{"formula": "NiAs-type SnCu", "sg": "P63/mmc", "case": "-1% uniaxial strain along [0001]", "xc": "GGA-PBE", "density of states within about 0.2 eV of the Fermi level [states/eV per atom]": 0.327, "mean Fermi velocity [10⁵ m/s]": 11.64}
{"formula": "Al2Hf", "sg": "I4/mmm, No. 139", "case": "in the TiAl2 lattice", "xc": "GGA-PBEsol", "density of states within about 0.2 eV of the Fermi level [states/eV per atom]": 0.374, "mean Fermi velocity [10⁵ m/s]": 6.074, "Drude plasma energy (mean over directions) [eV]": 5.680, "Drude plasma energy (in the basal plane) [eV]": 5.761, "Drude plasma energy (along c) [eV]": 5.514, "resistivity times mean free path, ρλ (mean over directions) [10⁻¹⁶ Ω m²]": 11.71}
{"formula": "HfTiCO", "sg": "P4/mmm, No. 123", "xc": "r²SCAN", "density of states within about 0.2 eV of the Fermi level [states/eV per atom]": 0.386, "mean Fermi velocity [10⁵ m/s]": 6.362, "shear modulus (Hill average) [GPa]": 156.4, "Young's modulus (Hill average) [GPa]": 388.5, "elastic constant C11 [GPa]": 462.4, "elastic constant C12 [GPa]": 220.3}
{"formula": "Heusler AlPd2Hf", "xc": "GGA-PBEsol", "density of states within about 0.2 eV of the Fermi level [states/eV per atom]": 0.588, "mean Fermi velocity [10⁵ m/s]": 4.752}
{"formula": "LiScGe", "sg": "P6_3mc, No. 186", "xc": "SCAN", "density of states within about 0.2 eV of the Fermi level [states/eV per atom]": 0.202}
{"formula": "Au", "case": "P = 8 GPa", "expt.": "Au (Fm-3m) at ambient pressure: plasma energy = 9.06 eV (Drude fit to measured dielectric function)", "xc": "GGA-PBE", "density of states within about 0.2 eV of the Fermi level [states/eV per atom]": 0.273, "mean Fermi velocity [10⁵ m/s]": 13.67, "Drude plasma energy (mean over directions) [eV]": 9.165, "resistivity times mean free path, ρλ (mean over directions) [10⁻¹⁶ Ω m²]": 8.136}
{"formula": "fluorite-type ScH2", "sg": "Fm-3m", "xc": "PW91", "density of states within about 0.2 eV of the Fermi level [states/eV per atom]": 0.243, "mean Fermi velocity [10⁵ m/s]": 5.442}
{"formula": "B2 RuSc", "sg": "Pm-3m, No. 221", "xc": "PBE+rVV10L", "density of states within about 0.2 eV of the Fermi level [states/eV per atom]": 0.937, "mean Fermi velocity [10⁵ m/s]": 5.178, "Drude plasma energy (mean over directions) [eV]": 7.367, "resistivity times mean free path, ρλ (mean over directions) [10⁻¹⁶ Ω m²]": 6.346}
{"formula": "AlB2-type NbB2", "sg": "P6/mmm, No. 191", "xc": "r²SCAN", "density of states within about 0.2 eV of the Fermi level [states/eV per atom]": 0.329, "mean Fermi velocity [10⁵ m/s]": 8.409}
{"formula": "AgCo2Ta", "sg": "P4/mmm, No. 123", "xc": "LDA", "remark": "doubtful", "density of states within about 0.2 eV of the Fermi level [states/eV per atom]": 0.145}
{"formula": "delta-WN", "sg": "P-6m2, No. 187", "case": "in the WC lattice", "xc": "GGA-PBE", "density of states within about 0.2 eV of the Fermi level [states/eV per atom]": 0.512, "mean Fermi velocity [10⁵ m/s]": 6.909, "Drude plasma energy (mean over directions) [eV]": 7.950, "Drude plasma energy (in the basal plane) [eV]": 7.598, "Drude plasma energy (along c) [eV]": 8.610, "resistivity times mean free path, ρλ (mean over directions) [10⁻¹⁶ Ω m²]": 5.570}
{"formula": "Al4Co", "sg": "I4/m, No. 87", "xc": "GGA-PBEsol", "density of states within about 0.2 eV of the Fermi level [states/eV per atom]": 0.469, "Drude plasma energy (mean over directions) [eV]": 5.120, "Drude plasma energy (in the basal plane) [eV]": 4.377, "Drude plasma energy (along c) [eV]": 6.351, "resistivity times mean free path, ρλ (mean over directions) [10⁻¹⁶ Ω m²]": 12.05, "resistivity times mean free path, ρλ (in the basal plane) [10⁻¹⁶ Ω m²]": 15.17}